DFT results

Crystal & Space group & Case & Functional & γ$_{surf}$ [J/m2] \\
\hline
tetragonal Sr$_5$As$_2$OS & P4/mmm & (110) surface plane, terminated by half a plane of Sr over Sr$_3$As$_2$OS & r2SCAN+rVV10 & 0.57 \\
monoclinic Sc$_4$SeS$_5$ & C2/m & (001) surface plane, terminated by half a plane of S over S and Sc & DFT-r2SCAN & 0.51 \\